Relaxed structures from a DFT study of Bi on As's site at the As core of the 30° Shockley partial in GaAs (F-43m)

They can include metastable forms and reference structures, such as a clean host or a free molecule. Learned potentials proposed many of the starting structures, and made any amorphous part.

The defect in the dipole's cell (As287BiGa288, charge -1, net moment 1 μB), relaxed in r2SCAN:
576
Lattice="21.4436 -19.6645 0.9696 20.3312 19.6645 -0.8532 0 0 16.0337" pbc="T T T"
As 12.494 9.412 -0.364
Ga 28.726 10.221 -0.285
As 17.201 6.136 -0.188
As 24.153 6.122 -0.153
Ga 19.52 6.943 -0.154
Ga 26.459 6.935 -0.205
As 19.491 9.397 -0.164
As 26.428 9.385 -0.207
Ga 14.83 10.218 -0.236
Ga 21.807 10.209 -0.157
As 14.853 12.678 -0.206
Ga 24.22 3.671 -0.1
As 21.806 12.664 -0.119
Ga 17.185 13.488 -0.131
Ga 24.117 13.481 -0.146
As 24.14 15.936 -0.067
As 17.244 15.943 -0.044
Ga 19.573 16.777 -0.014
As 12.994 -0.452 0.065
Ga 26.859 -2.857 0.235
Ga 12.982 -2.919 0.281
As 31.641 -3.584 0.394
Ga 10.742 -6.325 0.453
Ga 31.622 -6.065 0.493
As 10.754 -3.922 0.452
As 8.395 -7.013 0.602
Ga 6.109 -2.893 0.739
Ga 33.997 -2.807 0.862
As 6.123 -0.412 0.883
Ga 3.88 0.438 0.96
As 41.195 -0.424 1.108
Ga 38.914 0.413 1.165
As 4.21 2.885 1.21
As 34.158 -0.366 1.281
Ga 6.572 3.697 1.274
As 6.632 6.155 1.37
Ga 34.488 3.744 1.508
As 34.529 6.184 1.539
Ga 8.981 6.933 1.552
Ga 11.327 10.257 1.615
As 11.471 2.872 1.676
As 32.188 2.994 1.676
As 13.708 6.164 1.717
Ga 29.91 6.995 1.673
As 29.894 9.431 1.697
Ga 13.782 3.717 1.791
As 27.623 6.133 1.792
Ga 16.034 6.964 1.803
As 16.008 9.416 1.783
As 22.957 9.383 1.844
Ga 18.333 10.221 1.838
Ga 25.266 10.189 1.807
As 25.248 12.634 1.841
Bi 9.598 -0.585 1.907
As 18.44 2.858 1.903
As 25.383 2.856 1.909
Ga 20.749 3.671 1.916
Ga 27.68 3.678 1.85
As 20.681 6.123 1.86
Ga 22.992 6.933 1.852
As 18.341 12.675 1.876
Ga 20.661 13.491 1.896
As 23.223 -0.419 2.046
As 30.04 -0.408 1.954
Ga 25.521 0.403 2.008
Ga 11.987 0.498 2.043
As 20.705 15.946 1.981
Ga 23.02 16.78 1.963
As 16.308 -0.416 2.083
Ga 18.596 0.408 2.052
As 18.722 -16.788 2.212
Ga 21.034 -15.956 2.181
As 21.045 -3.685 2.187
Ga 16.419 -2.87 2.204
Ga 23.356 -2.87 2.189
As 21.104 -13.501 2.254
Ga 16.499 -12.67 2.313
Ga 23.424 -12.681 2.265
As 16.504 -10.221 2.335
As 23.448 -10.225 2.29
Ga 18.812 -9.406 2.291
Ga 25.773 -9.41 2.335
As 18.792 -6.954 2.272
As 25.766 -6.953 2.306
Ga 14.163 -6.167 2.341
Ga 21.102 -6.138 2.255
As 14.13 -3.714 2.286
As 28.05 -3.678 2.283
Ga 30.371 -2.82 2.32
Ga 28.092 -6.133 2.377
Ga 9.559 -3.193 2.45
Ga 32.167 0.654 2.378
As 30.448 -10.254 2.481
Ga 11.885 -9.458 2.459
As 11.874 -7.023 2.48
As 32.791 -6.932 2.534
Ga 7.219 -6.233 2.626
As 7.223 -3.8 2.691
Ga 35.133 -6.149 2.757
As 35.187 -3.692 2.844
Ga 37.542 -2.89 2.941
Ga 7.308 0.489 2.868
As 2.807 -0.419 2.976
Ga 0.529 0.42 3.036
As 37.78 -0.437 3.154
Ga 35.5 0.364 3.249
As 7.762 2.88 3.292
As 35.614 2.852 3.463
Ga 10.175 3.588 3.611
As 10.16 6.077 3.587
Ga 33.381 6.988 3.563
As 12.494 9.412 3.647
Ga 31.083 3.848 3.691
As 31.051 6.261 3.682
Ga 12.492 6.936 3.696
Ga 28.739 10.221 3.724
As 14.948 2.86 3.838
As 28.841 2.861 3.842
As 17.198 6.133 3.823
Ga 26.466 6.947 3.802
As 19.492 9.397 3.845
As 26.434 9.396 3.801
Ga 14.827 10.224 3.776
As 14.846 12.686 3.806
As 21.919 2.854 3.931
Ga 17.265 3.678 3.89
Ga 24.22 3.671 3.908
As 24.16 6.124 3.855
Ga 19.518 6.943 3.857
Ga 21.809 10.211 3.853
As 21.814 12.667 3.889
Ga 17.179 13.49 3.884
Ga 24.128 13.485 3.864
As 24.169 15.943 3.936
Ga 22.062 0.403 4.04
Ga 28.913 0.381 3.979
As 17.232 15.945 3.978
Ga 19.561 16.777 4.001
As 12.854 -0.431 4.147
As 19.77 -0.416 4.06
As 26.628 -0.421 4.056
Ga 15.142 0.411 4.077
As 22.176 -16.782 4.177
Ga 17.574 -15.964 4.235
Ga 24.508 -15.952 4.193
As 17.579 -3.689 4.212
As 24.531 -3.69 4.218
Ga 19.879 -2.868 4.181
As 17.639 -13.506 4.301
As 24.582 -13.495 4.272
Ga 19.949 -12.683 4.267
Ga 26.915 -12.683 4.338
As 19.966 -10.227 4.293
Ga 22.282 -9.41 4.291
As 15.329 -6.964 4.338
As 22.266 -6.955 4.27
Ga 17.631 -6.141 4.276
Ga 24.586 -6.143 4.295
Ga 12.959 -2.893 4.274
Ga 26.848 -2.865 4.252
As 13.052 -10.244 4.441
As 26.949 -10.22 4.353
Ga 15.35 -9.411 4.35
As 29.297 -6.932 4.407
As 31.657 -3.583 4.399
Ga 29.284 -9.406 4.459
Ga 10.706 -6.202 4.493
Ga 31.627 -6.065 4.499
As 10.685 -3.754 4.51
As 8.393 -7.001 4.612
Ga 6.156 -2.908 4.74
Ga 34.036 -2.846 4.855
As 6.302 -0.438 4.889
Ga 32.251 0.65 4.861
Ga 4.016 0.419 4.968
As 41.147 -0.423 5.139
Ga 38.86 0.414 5.208
As 4.234 2.878 5.215
As 34.371 -0.433 5.278
Ga 6.584 3.7 5.296
As 6.639 6.157 5.382
Ga 34.509 3.75 5.486
As 34.537 6.188 5.545
As 32.226 2.974 5.639
Ga 8.988 6.93 5.559
Ga 11.327 10.259 5.624
As 11.401 2.803 5.69
As 13.684 6.122 5.728
Ga 29.904 7.006 5.713
As 29.893 9.44 5.721
Ga 13.731 3.658 5.803
Ga 27.671 3.684 5.829
As 27.619 6.138 5.801
Ga 16.013 6.942 5.81
As 16 9.4 5.789
Ga 18.326 10.211 5.846
Ga 25.273 10.203 5.817
As 30.241 -0.351 5.948
As 18.444 2.859 5.914
As 25.376 2.856 5.919
Ga 20.752 3.673 5.926
As 20.686 6.126 5.868
Ga 22.997 6.938 5.859
As 22.964 9.39 5.853
As 18.342 12.666 5.881
As 25.264 12.651 5.854
Ga 20.663 13.488 5.902
Ga 18.607 0.409 6.047
Ga 25.484 0.403 6.045
As 20.715 15.943 5.981
Ga 23.033 16.78 5.964
As 16.325 -0.419 6.076
As 23.196 -0.422 6.072
Ga 11.608 0.379 6.115
As 18.712 -16.788 6.224
Ga 21.029 -15.957 6.194
As 21.041 -3.686 6.201
Ga 16.41 -2.872 6.206
Ga 23.35 -2.872 6.202
As 21.101 -13.5 6.264
Ga 16.504 -12.666 6.319
Ga 23.422 -12.677 6.277
As 16.505 -10.218 6.347
As 23.45 -10.221 6.299
Ga 18.813 -9.404 6.302
Ga 25.777 -9.405 6.345
As 18.789 -6.952 6.285
As 25.775 -6.946 6.314
Ga 14.162 -6.155 6.343
Ga 21.099 -6.139 6.267
As 14.117 -3.702 6.282
As 28.074 -3.659 6.287
Ga 30.399 -2.784 6.318
Ga 28.104 -6.12 6.383
As 30.45 -10.256 6.489
Ga 11.884 -9.454 6.454
As 11.876 -7.02 6.462
As 32.788 -6.93 6.545
Ga 7.236 -6.2 6.64
Ga 9.534 -2.979 6.564
As 7.237 -3.762 6.724
Ga 35.128 -6.146 6.777
As 35.172 -3.688 6.88
As 2.842 -0.418 6.949
Ga 7.402 0.414 6.948
Ga 37.523 -2.878 6.961
As 9.574 -0.604 6.99
Ga 0.563 0.421 7.014
As 37.698 -0.419 7.205
Ga 35.405 0.442 7.336
As 7.762 2.846 7.3
As 35.598 2.898 7.482
Ga 10.152 3.587 7.623
As 10.157 6.075 7.599
Ga 33.376 6.985 7.57
Ga 31.085 3.728 7.676
As 31.071 6.179 7.68
Ga 12.487 6.932 7.703
As 12.494 9.407 7.654
Ga 28.727 10.236 7.734
As 14.942 2.848 7.843
As 28.813 2.885 7.84
As 17.195 6.131 7.83
Ga 26.46 6.941 7.813
As 26.431 9.392 7.811
Ga 14.828 10.215 7.783
As 14.853 12.676 7.812
Ga 28.999 0.441 7.912
As 21.918 2.853 7.943
Ga 17.253 3.677 7.893
Ga 24.221 3.673 7.918
As 24.155 6.125 7.865
Ga 19.515 6.942 7.864
As 19.491 9.396 7.853
Ga 21.808 10.211 7.861
As 21.811 12.666 7.898
Ga 17.185 13.487 7.887
Ga 24.124 13.488 7.872
As 24.156 15.942 7.949
As 26.701 -0.41 8.031
As 17.247 15.942 7.974
Ga 19.578 16.776 8.003
As 12.899 -0.436 8.104
As 19.739 -0.416 8.081
Ga 15.161 0.398 8.061
Ga 22.035 0.401 8.061
As 22.186 -16.782 8.181
Ga 17.576 -15.959 8.25
Ga 24.518 -15.955 8.196
As 17.563 -3.686 8.223
As 24.541 -3.684 8.223
Ga 19.866 -2.868 8.191
As 17.639 -13.502 8.311
As 24.586 -13.498 8.276
Ga 19.95 -12.682 8.277
Ga 26.92 -12.686 8.349
As 19.97 -10.226 8.3
Ga 22.285 -9.408 8.3
As 15.316 -6.959 8.348
As 22.272 -6.953 8.277
Ga 17.621 -6.138 8.287
Ga 24.592 -6.138 8.301
Ga 12.953 -2.891 8.288
Ga 26.86 -2.858 8.252
As 26.949 -10.223 8.363
Ga 15.34 -9.41 8.359
As 29.293 -6.934 8.417
As 31.641 -3.585 8.411
As 13.037 -10.235 8.451
Ga 29.284 -9.409 8.466
Ga 10.729 -6.257 8.491
Ga 31.622 -6.066 8.511
As 10.718 -3.849 8.495
As 8.397 -6.997 8.621
Ga 6.126 -2.872 8.756
Ga 33.997 -2.807 8.879
As 6.208 -0.407 8.928
Ga 3.951 0.426 8.99
As 41.2 -0.425 9.127
Ga 38.918 0.412 9.183
As 4.223 2.88 9.228
As 34.156 -0.366 9.297
Ga 6.587 3.674 9.3
As 6.639 6.139 9.392
Ga 34.489 3.741 9.524
As 34.531 6.181 9.554
Ga 8.984 6.928 9.567
Ga 11.327 10.254 9.631
As 11.414 2.796 9.694
As 32.189 2.993 9.692
As 13.686 6.125 9.733
Ga 29.91 6.999 9.69
As 29.894 9.437 9.713
Ga 13.728 3.664 9.805
As 27.624 6.136 9.808
Ga 16.013 6.942 9.818
As 16 9.4 9.8
Ga 25.272 10.205 9.824
As 9.506 -0.611 9.942
As 18.433 2.857 9.92
As 25.385 2.856 9.926
Ga 20.744 3.671 9.933
Ga 27.681 3.68 9.867
As 20.681 6.123 9.876
Ga 22.993 6.938 9.869
As 22.963 9.39 9.861
Ga 18.325 10.213 9.855
As 18.34 12.669 9.893
As 25.265 12.654 9.859
Ga 20.661 13.489 9.912
As 30.04 -0.409 9.97
Ga 25.525 0.404 10.024
As 20.71 15.944 9.997
Ga 23.029 16.779 9.978
As 16.275 -0.416 10.107
As 23.228 -0.42 10.061
Ga 11.691 0.363 10.081
Ga 18.57 0.407 10.072
As 18.725 -16.789 10.229
Ga 21.038 -15.957 10.199
As 21.045 -3.686 10.203
Ga 16.398 -2.868 10.223
Ga 23.356 -2.87 10.206
As 21.105 -13.502 10.271
Ga 16.499 -12.67 10.329
Ga 23.426 -12.683 10.283
As 16.505 -10.22 10.35
As 23.449 -10.226 10.308
Ga 18.813 -9.406 10.306
As 18.792 -6.954 10.287
As 25.766 -6.954 10.323
Ga 21.102 -6.138 10.272
As 14.105 -3.697 10.301
As 28.051 -3.678 10.299
Ga 30.371 -2.821 10.336
Ga 25.773 -9.41 10.354
Ga 14.154 -6.149 10.36
Ga 28.092 -6.134 10.393
Ga 32.166 0.654 10.394
As 30.449 -10.258 10.498
Ga 11.88 -9.44 10.477
As 11.864 -7.001 10.501
Ga 9.548 -2.961 10.476
As 32.791 -6.933 10.551
Ga 7.236 -6.191 10.643
As 7.251 -3.754 10.711
Ga 35.133 -6.15 10.774
As 35.187 -3.693 10.861
Ga 7.524 0.393 10.917
Ga 37.542 -2.892 10.957
As 2.826 -0.42 10.987
Ga 0.544 0.42 11.05
As 37.777 -0.439 11.167
Ga 35.498 0.363 11.264
As 7.782 2.835 11.31
As 35.614 2.851 11.479
Ga 10.158 3.588 11.615
As 10.162 6.076 11.606
Ga 33.382 6.984 11.574
Ga 31.084 3.847 11.706
As 31.052 6.261 11.697
Ga 12.49 6.931 11.71
As 12.494 9.407 11.663
Ga 28.739 10.226 11.74
As 17.191 6.125 11.839
Ga 26.466 6.949 11.818
As 26.434 9.399 11.817
Ga 14.825 10.221 11.791
As 14.845 12.683 11.822
As 14.929 2.849 11.851
As 21.92 2.854 11.946
As 28.842 2.861 11.858
Ga 17.25 3.67 11.904
Ga 24.221 3.672 11.923
As 24.161 6.125 11.87
Ga 19.512 6.939 11.873
As 19.49 9.393 11.861
Ga 21.807 10.211 11.869
As 21.815 12.666 11.905
Ga 17.178 13.489 11.899
Ga 24.129 13.488 11.879
Ga 28.914 0.381 11.995
As 17.232 15.944 11.993
As 24.17 15.944 11.957
Ga 19.56 16.776 12.015
As 19.774 -0.418 12.065
As 26.63 -0.422 12.072
Ga 15.072 0.401 12.09
Ga 22.065 0.403 12.051
As 22.182 -16.783 12.194
Ga 17.574 -15.965 12.25
Ga 24.515 -15.955 12.206
As 17.576 -3.691 12.223
As 24.532 -3.69 12.234
Ga 19.876 -2.869 12.195
As 12.765 -0.439 12.171
As 17.639 -13.506 12.316
As 24.584 -13.498 12.288
Ga 19.949 -12.684 12.283
As 19.966 -10.227 12.308
Ga 22.282 -9.41 12.307
As 15.329 -6.962 12.348
As 22.267 -6.956 12.285
Ga 17.631 -6.141 12.29
Ga 24.586 -6.142 12.311
Ga 12.939 -2.888 12.306
Ga 26.849 -2.865 12.268
Ga 26.919 -12.688 12.353
As 13.054 -10.248 12.447
As 26.95 -10.224 12.37
Ga 15.35 -9.41 12.364
As 29.297 -6.933 12.424
As 31.656 -3.583 12.415
Ga 29.284 -9.407 12.474
Ga 10.688 -6.167 12.505
Ga 31.627 -6.066 12.515
As 10.653 -3.71 12.517
As 8.389 -6.995 12.628
Ga 6.156 -2.899 12.756
Ga 34.036 -2.846 12.871
As 6.318 -0.433 12.898
Ga 32.251 0.65 12.877
Ga 4.029 0.421 12.979
As 41.142 -0.423 13.145
Ga 38.857 0.414 13.219
As 4.238 2.878 13.232
As 34.371 -0.433 13.294
Ga 6.595 3.682 13.299
As 6.642 6.144 13.395
Ga 34.509 3.749 13.501
As 34.537 6.187 13.558
Ga 8.986 6.931 13.572
Ga 11.327 10.258 13.638
As 11.391 2.792 13.709
As 32.226 2.974 13.655
As 13.68 6.116 13.744
Ga 29.904 7.003 13.728
As 29.893 9.436 13.733
Ga 13.727 3.651 13.82
Ga 27.671 3.682 13.844
As 27.618 6.137 13.816
Ga 16.01 6.937 13.827
As 15.998 9.396 13.805
Ga 25.272 10.2 13.833
As 18.445 2.858 13.924
As 25.376 2.855 13.934
Ga 20.753 3.673 13.939
As 20.685 6.125 13.882
Ga 22.996 6.937 13.874
As 22.963 9.388 13.868
Ga 18.324 10.208 13.862
As 25.26 12.649 13.871
As 18.34 12.664 13.897
Ga 20.66 13.486 13.917
As 30.241 -0.351 13.965
Ga 18.615 0.408 14.046
As 20.709 15.941 13.998
Ga 23.025 16.778 13.977
As 16.335 -0.423 14.055
As 23.198 -0.422 14.084
Ga 25.485 0.402 14.06
As 18.711 -16.787 14.24
Ga 21.028 -15.956 14.207
As 21.042 -3.687 14.214
Ga 16.413 -2.876 14.22
Ga 23.351 -2.872 14.217
Ga 11.619 0.378 14.205
As 21.1 -13.5 14.28
Ga 16.504 -12.668 14.334
Ga 23.421 -12.677 14.29
As 23.45 -10.22 14.315
Ga 18.813 -9.405 14.317
As 18.79 -6.954 14.298
As 25.775 -6.946 14.33
Ga 21.1 -6.139 14.282
As 14.121 -3.711 14.294
As 28.074 -3.659 14.304
Ga 30.399 -2.784 14.335
As 16.506 -10.219 14.36
Ga 25.776 -9.404 14.359
As 11.881 -7.035 14.448
Ga 14.166 -6.163 14.357
Ga 28.103 -6.12 14.399
As 30.449 -10.256 14.505
Ga 11.886 -9.466 14.457
As 32.788 -6.93 14.561
Ga 9.531 -3.012 14.609
Ga 7.233 -6.208 14.658
As 7.227 -3.769 14.744
Ga 35.128 -6.146 14.793
As 35.171 -3.688 14.896
As 2.82 -0.418 14.945
Ga 37.522 -2.878 14.976
Ga 0.546 0.423 15.021
Ga 7.347 0.425 14.97
As 9.528 -0.616 15.131
As 37.697 -0.418 15.219
As 7.761 2.849 15.325
Ga 35.404 0.443 15.352
As 35.597 2.9 15.499
Ga 10.16 3.602 15.633
As 10.157 6.085 15.618
Ga 33.377 6.981 15.584
Ga 31.084 3.727 15.693
As 31.071 6.177 15.696
Ga 12.492 6.939 15.718
Ga 28.998 0.44 15.929
As 14.957 2.855 15.858
As 28.812 2.884 15.856
Ga 17.268 3.683 15.907
As 26.699 -0.41 16.048
As 21.918 2.852 15.957
As 19.744 -0.417 16.086
Ga 15.238 0.41 16.052
Ga 22.038 0.4 16.073
As 22.181 -16.782 16.195
Ga 24.512 -15.952 16.206
As 17.57 -3.689 16.235
As 24.54 -3.683 16.24
Ga 19.872 -2.868 16.205
Ga 17.575 -15.959 16.265
As 17.638 -13.501 16.327
As 24.583 -13.496 16.291
Ga 19.949 -12.682 16.293
As 19.969 -10.226 16.317
Ga 22.285 -9.408 16.316
As 22.272 -6.953 16.293
Ga 17.624 -6.142 16.302
Ga 24.591 -6.138 16.317
Ga 26.917 -12.684 16.355
As 26.948 -10.222 16.376
Ga 15.342 -9.417 16.374
As 15.321 -6.967 16.36
As 29.293 -6.933 16.433
As 13.038 -10.24 16.461
Ga 29.283 -9.407 16.482
